{"compound": "Mg₂ZrSn", "space_group": "P4/mmm, tetragonal", "method": "DFT (r2SCAN)", "remark": "the magnetic order is undecided", "maximum on-site magnetic moment [μB]": 0.21, "magnetization [T]": 0.00, "modulus of the electron spin polarization P(E_F) [%]": 0.00, "energy of the lowest non-ferromagnetic order relative to the ferromagnetic state [meV per magnetic atom]": -1}
{"compound": "ZnIn₃AsSe₄", "space_group": "P1, triclinic", "method": "strained cells' stresses (r2SCAN+rVV10)", "longitudinal elastic stiffness given to AMSET [GPa]": 64}
{"compound": "Rb₄Ni₃F₁₀", "space_group": "I4/mmm, tetragonal", "method": "r2SCAN+U", "bulk modulus B [GPa]": 63}
{"compound": "SrNiAs₂", "space_group": "Cmcm, orthorhombic", "method": "r2SCAN+rVV10", "width of the photon-energy range with indefinite permittivity [eV]": 0.00, "chroma in the L*a*b* color space": 8, "CIE 1976 lightness (L*)": 73, "redness (a*)": 2, "CIELAB b*": 8, "lowest plasma energy ħω_p over all polarisations [eV]": 2.29}
{"compound": "Tl₂BiSbTe₄", "space_group": "P2/m, monoclinic", "method": "strained cells' levels (r2SCAN, without spin-orbit coupling)", "deformation potential E_def of the valence band [eV]": 4.8}
{"compound": "CeNi(BO₃)₂", "space_group": "R3̄, rhombohedral", "method": "Boltzmann equation in r2SCAN+U", "remark": "without scattering by spins", "ratio of κ_ph along the most conductive direction to that along the least conductive (300 K, Boltzmann equation, r²SCAN+U)": 1.07, "κ_lat along the lowest-conductivity axis (T = 300 K, BTE, r²SCAN+U) [W m⁻¹ K⁻¹]": 5.20, "average lattice thermal conductivity at room temperature from the Boltzmann transport equation with r2SCAN+U [W m⁻¹ K⁻¹]": 5.46}
{"compound": "ZrTiC", "space_group": "Imma", "system": "wavelength: 633, thickness: 10", "method": "PBEsol, for the best-conducting or the mean polarisation", "remark": "above a zero of ε1 at 0.30 eV that is too damped to count", "E_pl of the lowest plasmon mode (best-conducting or average polarization) [eV]": 16.24}
{"compound": "antiperovskite Y3TlC", "space_group": "Pm-3m", "system": "(210) surface", "method": "DFT (r2SCAN)", "vacuum work function [eV]": 3.0}
{"compound": "Ni4InSb", "space_group": "P-6m2", "method": "r2SCAN+rVV10, for the best-conducting or the mean polarisation", "remark": "above a zero of ε1 at 2.35 eV that is too damped to count", "E_pl of the lowest plasmon mode (best-conducting or average polarization) [eV]": 14.53}
{"compound": "Mn₃Ga₂Al₂", "space_group": "C2/m, monoclinic", "method": "r2SCAN+DMFT at 600 K with a fixed double counting", "visible light transmittance of a 10 nm metal film (DMFT) [%]": 23, "paramagnetic gap from the DMFT optics calculation [eV]": 0.0, "conductivity spectral weight from 0 to 0.5 eV in DMFT, normalised to its band-theory value [%]": 60, "optical absorption coefficient α at λ = 5000 nm (DMFT) [per μm]": 21.8, "reflectivity at 5000 nm (DMFT) [%]": 79, "solar absorptance α_s of a planar surface (DMFT) [%]": 44.6}
{"compound": "CaGa₂P₂", "space_group": "P6₃/mmc, hexagonal", "method": "Boltzmann equation in r2SCAN", "wave-like tunneling fraction of the lattice thermal conductivity at room temperature from the Boltzmann transport equation with r2SCAN [%]": 2.25, "anisotropy factor κ_lat(max)/κ_lat(min) at room temperature from the BTE with the r2SCAN meta-GGA": 1.38, "lattice thermal conductivity along the least conductive direction at room temperature (BTE, r2SCAN) [W m⁻¹ K⁻¹]": 7.80, "mean relative phonon linewidth at room temperature (BTE, r2SCAN) [%]": 0.87, "orientationally averaged κ_lat at room temperature from r2SCAN [W m⁻¹ K⁻¹]": 9.8}
{"compound": "Rb₂Zn₃O₄", "space_group": "C2/c, monoclinic", "method": "Boltzmann equation in r2SCAN", "wave-like tunneling fraction of the lattice thermal conductivity at room temperature from the Boltzmann transport equation with r2SCAN [%]": 11.49, "anisotropy factor κ_lat(max)/κ_lat(min) at room temperature from the BTE with the r2SCAN meta-GGA": 1.50, "lattice thermal conductivity along the least conductive direction at room temperature (r2SCAN) [W m⁻¹ K⁻¹]": 2.08, "mean relative phonon linewidth at room temperature (BTE, r2SCAN) [%]": 2.59, "isotropic average of the lattice thermal conductivity tensor at room temperature (Boltzmann transport, r2SCAN meta-GGA) [W m⁻¹ K⁻¹]": 2.47}
{"compound": "BaTiNb₄O₁₃", "space_group": "Cmcm, orthorhombic", "method": "r2SCANh", "remark": "without LO-TO splitting", "maximum zone-center phonon frequency (no LO-TO splitting) [1/cm]": 911}
{"compound": "Sc₂IrIn", "space_group": "P4/mmm, tetragonal", "method": "DFT (r2SCAN)", "E_form [eV per atom]": -0.8}
{"compound": "Sn₅Se₇", "space_group": "C2/m, monoclinic", "method": "hybrid DFT (HSE06)", "E_form [eV per atom]": -0.4}
{"compound": "SrSc₂O₄", "space_group": "Fd3̄m, cubic", "method": "Boltzmann equation in the hybrid HSE06", "relative coherence contribution to the lattice thermal conductivity at room temperature (BTE, HSE06) [%]": 9.21, "HSE06 Boltzmann-transport lattice thermal conductivity anisotropy (highest/lowest direction) at room temperature": 1.00, "HSE06 lattice thermal conductivity along the least conductive direction at room temperature [W m⁻¹ K⁻¹]": 8.10, "average phonon linewidth as a percentage of frequency at room temperature from a BTE calculation at the HSE06 level [%]": 2.81, "orientationally averaged κ_ph at room temperature from the BTE with HSE06 force constants [W m⁻¹ K⁻¹]": 8.10}